Computed values

With DFT (PBEsol), we obtain for a neutral Na vacancy in nitratine (NaNO3) (R-3c) (40-atom cell) a net spin moment of the cell of 0.999 μB and a largest spin moment on one atom of 0.050 μB. With WC, we obtain for La substituting for Ca in CaF2Na2O (P4/mmm, #123) (ε_biaxial = +1%, strain plane (001) in the ordered-cell basis, doping level 1/4) (remark: doubtful) a net spin moment of the cell of 0.344 μB and a largest spin moment on one atom of 0.004 μB. With PBEsol+U, we obtain for Pt substituting for Li (site 2 of 3) in layered Li2MnO3 (substitution level 1/12) a net spin moment of the cell of 1 μB and a largest spin moment on one atom of 3.540 μB. Calculations on Ge substituting for Al (site 1 of 2) in ZnAl2Se4 (I-4) (1 in 10) with DFT (PBEsol) yield a net spin moment of the cell of 0.954 μB and a largest spin moment on one atom of 0.117 μB. With DFT (PBE), we obtain for a neutral Zn vacancy in rock salt zinc oxide (32 atoms/cell) a net spin moment of the cell of 1.975 μB and a largest spin moment on one atom of 0.116 μB. Calculations on the neutral Mo self-interstitial in MoS4W (P-6m2, #187) (-3% biaxial strain in the (0001) plane, 24-atom supercell) with DFT (PBE) (remark: doubtful) yield a net spin moment of the cell of 0.362 μB and a largest spin moment on one atom of 0.223 μB. Calculations on Sn substituting for Ga (4-fold site) in beta-gallium oxide (C2/m, #12) (12.5% Sn substitution) with DFT (PBEsol) (remark: doubtful) yield a net spin moment of the cell of 0.138 μB and a largest spin moment on one atom of 0.033 μB. Calculations on Cu substituting for Zn (site 1 of 2) in CdMgO4Zn2 (P3m1, #156) (substitution level 1/8) with AM05 yield a net spin moment of the cell of 1 μB and a largest spin moment on one atom of 0.532 μB. Calculations on a neutral C vacancy (6-fold site) in rhombohedral aluminum carbide (-1.5% biaxial strain in the (0001) plane, 28-atom supercell) with DFT (PBEsol) (remark: doubtful: the moment doesn't fit the electron count, so bands are partly filled on this k-mesh) yield a net spin moment of the cell of 0.647 μB and a largest spin moment on one atom of 0.023 μB. Calculations on Pb substituting for Al in α-lithium aluminate (R-3m, #166) (-0.75% (0001) biaxial strain ({111} of the parent cubic lattice), 1 out of 7 replaced) with DFT (PBEsol) yield a net spin moment of the cell of 1 μB and a largest spin moment on one atom of 0.277 μB. Calculations on C substituting for N (6-fold site) in LaTaN2O (Fmmm) (6.25% C) with r2SCAN meta-GGA yield a net spin moment of the cell of 1 μB and a largest spin moment on one atom of 0.280 μB. With DFT (PBE), we obtain for N substituting for O (site 1 of 4) in Ca2WMoO8 (C2) (12.5% N) a net spin moment of the cell of 1 μB and a largest spin moment on one atom of 0.498 μB. Calculations on Bi substituting for Pb in PZT 50/50 (Pmm2, #25) (25% Bi substitution) with DFT (PBEsol) yield a net spin moment of the cell of 0.954 μB and a largest spin moment on one atom of 0.379 μB. With DFT (PBEsol), we obtain for Pb substituting for Al (next to 1 As and 3 P) in Al2AsP (R3m, #160) (-1.2% (0001) biaxial strain ({111} of the parent cubic lattice), 1 out of 14 replaced) (remark: doubtful) a net spin moment of the cell of 0.414 μB and a largest spin moment on one atom of 0.046 μB. With PW91, we obtain for As substituting for Se in a sheet of SSeSn (8.33% As substitution) a net spin moment of the cell of 1 μB and a largest spin moment on one atom of 0.310 μB. Calculations on a neutral Cs vacancy in BrClCs2 (P4/mmm, #123) (32 atoms/cell) with r2SCAN meta-GGA yield a net spin moment of the cell of 0.944 μB and a largest spin moment on one atom of 0.065 μB. Calculations on a neutral C vacancy (next to 3 C and 1 Ge) in GeC7 (P-43m) (64-atom cell) with DFT (PBE) (remark: doubtful: the moment doesn't fit the electron count, so bands are partly filled on this k-mesh) yield a net spin moment of the cell of 0.667 μB and a largest spin moment on one atom of 0.031 μB. Calculations on a neutral Nb vacancy (next to 4 C and 2 O) in CNb2O (Imm2, #44) (36 atoms/cell) with DFT (PBE) (remark: doubtful: the moment doesn't fit the electron count, so bands are partly filled on this k-mesh) yield a net spin moment of the cell of 0.533 μB and a largest spin moment on one atom of 0.067 μB. With DFT-LDA, we obtain for a neutral As vacancy (next to 2 Al and 2 In) in AlAs3GaIn (Imm2, #44) (30 atoms/cell) (remark: doubtful) a net spin moment of the cell of 0.343 μB and a largest spin moment on one atom of 0.017 μB. With PBE+U, we obtain for Cu substituting for Be in BeO2Zn (I-42d, #122) (substitution level 1/8) a net spin moment of the cell of 1 μB and a largest spin moment on one atom of 0.552 μB. Calculations on a neutral Zn vacancy (site 2 of 2) in ZnTe (P63mc) (32-atom cell) with r2SCAN meta-GGA (remark: doubtful) yield a net spin moment of the cell of 0.183 μB and a largest spin moment on one atom of 0.030 μB. With rSCAN, we obtain for neutral antisite Ga on the P sublattice (next to 1 Al and 3 Ga) in AlGaP2 (R3m, #160) (28 atoms/cell) a net spin moment of the cell of 1.977 μB and a largest spin moment on one atom of 0.242 μB. With DFT-LDA, we obtain for a neutral Au vacancy in K5AuPAs (P63mc) (32-atom cell) a net spin moment of the cell of 0.991 μB and a largest spin moment on one atom of 0.142 μB. Calculations on Zn substituting for Ga in Al2GaInO6 (R3, #146) (substitution level 1/4) with DFT (PBEsol) (remark: doubtful) yield a net spin moment of the cell of 1 μB. Calculations on S substituting for Cl in sylvite (potassium chloride) (substitution level 1/16) with DFT (PBE) yield a net spin moment of the cell of 1 μB and a largest spin moment on one atom of 0.773 μB. Calculations on Y substituting for Ba (5-fold site) in Ba2S3 (I41md, #109) (25% Y substitution) with DFT (PBE) (remark: doubtful) yield a net spin moment of the cell of 0.500 μB and a largest spin moment on one atom of 0.149 μB. Calculations on O substituting for N (site 2 of 2) in beta-silicon nitride (P63/m, #176) (substitution level 1/16) with DFT (PBE) (remark: doubtful) yield a net spin moment of the cell of 0.107 μB and a largest spin moment on one atom of 0.011 μB. Calculations on a neutral In vacancy (next to 1 Ga and 3 S) in GaInSSe (P3m1, #156) (32 atoms/cell) with PBE+D3 (remark: doubtful) yield a net spin moment of the cell of 0.295 μB and a largest spin moment on one atom of 0.087 μB. With DFT-LDA, we obtain for a neutral Ge vacancy (site 3 of 4) in Ge2Si5 (Cm, #8) (42 atoms/cell) a net spin moment of the cell of 0.000 μB and a largest spin moment on one atom of 0.000 μB. With DFT (PBEsol), we obtain for Sr substituting for La in Ba2LaNbO6 (C2/m) (1 in 4) a net spin moment of the cell of 0.908 μB and a largest spin moment on one atom of 0.065 μB. Calculations on N substituting for O (next to 2 Ti) in BaO6PbTi2 (I4mm, #107) (substitution level 1/24) with r2SCAN meta-GGA yield a net spin moment of the cell of 1 μB and a largest spin moment on one atom of 0.589 μB. With DFT (PBE), we obtain for Zn substituting for Ga in 2H-copper gallium oxide (12.5% Zn substitution) a net spin moment of the cell of 1.007 μB and a largest spin moment on one atom of 0.106 μB.